Simulation summary

HSE06 predicts that RbAl(SO4)2 (P-3m1) has a theoretical electronic band gap of 7.68 eV.

HSE06 predicts that Ba2AsBr (R-3m) has a theoretical electronic band gap of 1.78 eV.

rev-vdW-DF2 predicts that Ge2H7Cl3 (P1) has a net magnetization of 0.00 μB per atom.

r2SCAN predicts that ZrNbRu$_2$ (Fm-3m) has a mass density of 9.72 g cm⁻³, a cohesive energy E$_c$ of 6.63 eV/atom and a total density of states (TDOS) at E$_F$ of 0.78 per eV per atom.

PBE predicts that Na$_3$Co$_4$S$_8$ (P-3m1) has a mass density of 3.58 g cm⁻³, an energy relative to the most stable decomposition products of 7 meV per atom, a cohesive energy E$_c$ of 3.81 eV/atom and a total density of states (TDOS) at E$_F$ of 0.83 per eV per atom.

HSE06 predicts that SrZn2As2 (P-3m1) has a theoretical electronic band gap of 1.19 eV.

r2SCAN+U predicts that NiMnRh$_2$O$_6$ (R3) has a G-modulus of 101 GPa and a Young's modulus of 263 GPa.

r2SCAN gives Li4MnO2F3 (C2/m) an E$_{form}$ of -2.77 eV/atom.